ZrTe2 (zirconium ditelluride) (space group P-3m1), point defect Ta_{Zr}, 25% Ta doping, +1.5% biaxial strain in the (0001) plane; PBE+D3(BJ); density of states within about 0.4 eV of the Fermi level 0.429 states/eV per atom
MoRuSi (space group F-43m), (110) surface, 6.1 Å film; DFT-r2SCAN; density of states within about 0.2 eV of the Fermi level 0.756 states/eV per atom
MoVS4 (space group P-6m2); DFT (LDA); density of states within about 0.4 eV of the Fermi level 0.360 states/eV per atom; spin polarisation near the Fermi level -10.65 %; largest spin moment on one atom 0.547 μB
CuAl2S4, point defect Zn_{Al} (4-fold site) in a sheet, 1 out of 8; MACE-MPA-0 (machine-learned potential); substitution energy 0.40 eV
α-rubidium tetrafluoroaluminate (space group P4/mbm); MS2; computed widest gap near the Fermi level 7.470 eV; computed gap between filled and empty levels 7.470 eV
B1 lutetium nitride, (001)-oriented surface, 7.1 Å slab; DFT-PBE; mean distance to the nearest neighbour 2.295 Å; distance between the film's outermost nuclei 4.600 Å; shortest distance between two atoms 2.290 Å
Fe2GaN3 (space group Imm2), (010)-oriented surface, 14.2 Å slab; DFT-PBE (remark: doubtful); work function 5.61 eV
TaWGe2Si2 (space group C2/m); MACE-MPA-0 (machine-learned potential); shear modulus (Hill average) 133.7 GPa; Young's modulus (Hill average) 325.0 GPa
In3AlO6 (space group R3), W substituting for In (site 1 of 3), 1 in 12; DFT (LDA); lattice constant a 5.307 Å; lattice constant c 13.82 Å; mean distance from the doped site to its 6 nearest neighbours 2.062 Å; change in volume per atom -0.273 %
ZrTiO4 (space group Pmn21), (100) surface, 3.9 Å film; SevenNet-0 (machine-learned potential); surface energy 0.42 J/m²
SnSSe (space group P6_3mc), free-standing 2D crystal, 4-layer stack; DFT (LDA); cleavage energy 0.20 J/m²
CoAgSn2 (space group Pmn2_1), (100)-oriented surface, 3.9 Å slab; DFT-PBEsol; mean distance to the nearest neighbour 2.437 Å; distance between the film's outermost nuclei 3.042 Å; shortest distance between two atoms 2.369 Å
PdPtS2 (space group I4122); DFT-r2SCAN; bulk modulus 127 GPa
ScPb2TaO6 (space group Amm2), neutral point defect Va_{O} (next to 1 Ta), 30-site supercell, all Δμ = 0 relative to the elemental phases; DFT-PBE (remark: doubtful: it includes the strain energy of another functional's geometry); formation energy 5.31 eV
IrMoO5 (space group Amm2), neutral point defect Va_{O} (next to 1 Ir and 2 Mo), 28 atoms per supercell; DFT-PBEsol; mean outward shift of the defect site's first shell of neighbours -0.104 Å; largest shift of a host atom 0.280 Å
Fe3Al (space group Fm-3m), (110) surface, 6.1 Å film; DFT-PBE; mean distance to the nearest neighbour 2.465 Å; distance between the film's outermost nuclei 4.272 Å; shortest distance between two atoms 2.420 Å
LaCrO3 (space group R-3c), Fe substituting for Cr, 1 in 6; DFT-PBE; substitution energy 1.81 eV
Ta3Ti (space group Fm-3m); DFT-PBE; lattice constant a 6.599 Å; density 13.66 g/cm³; mean distance to the nearest neighbour 2.857 Å; shortest distance between two atoms 2.857 Å
Zr3Ag3Sn2 (space group P4mm); DFT (LDA); density of states within about 0.4 eV of the Fermi level 0.463 states/eV per atom
Zr2NbCN2 (space group Imm2); DFT-r2SCAN; formation energy -1.50 eV per atom
Ta2W (space group P4/mmm), (110)-oriented surface, 9.2 Å slab; DFT-PBE; mean distance to the nearest neighbour 2.737 Å; distance between the film's outermost nuclei 6.780 Å; shortest distance between two atoms 2.706 Å
Hf2ZrS4Se2 (space group C2/m), free-standing 2D crystal, 2-layer stack; PBE+D3(BJ); hole mass (harmonic mean over directions) 0.221 m_e
LaLuY2O6 (space group Cm), (010)-oriented surface, 5.5 Å slab; DFT-PBEsol; surface energy 1.46 J/m²
RuRhO4 (space group P2_1/c); DFT-PBE; lattice constant a 5.496 Å; lattice constant b 4.521 Å; lattice constant c 5.510 Å; density 6.965 g/cm³; mean distance to the nearest neighbour 1.955 Å; β of the conventional cell 111.1 °